{"compound": "orthorhombic Sc3CuAu2Si3", "space_group": "Amm2, no. 38", "method": "DFT (PBEsol)", "average distance between Au and its 12 nearest neighbours [Å]": 2.861}